r²SCAN+rVV10 predicts that a neutral B atom on Ga's site in clean (110) surface of GaSb (periodic surface cell, 1.58 nm²) (remark: this method missed its lab check) has a segregation energy from the sixth atomic layer to the top atomic layer, negative if favourable of 0.03 eV, a segregation energy from the 6th to the 2nd atomic layer, negative if favorable of -0.07 eV, an energy change on moving the atom from the sixth layer to the third layer of -0.07 eV and a segregation energy from layer 6 to layer 4, negative if favorable of -0.01 eV.